Simulation summary

TaBr5* + Al* → TaBr4* + AlBr* on Al-terminated Al3Ta(110) by rev-vdW-DF2 (remark: the saddle has no imaginary mode on a rigid slab; a lower path, on which other bonds change too, may exist; further bonds break past the saddle) -> tantalum-bromine distance in the activated complex (bond being broken) 2.92 Å, forming Br-Al bond distance at the TS 2.52 Å, net atomic Bader charges summed over the adsorbate in the transition state -1.85 e, ZPE correction to the forward barrier 0.00 eV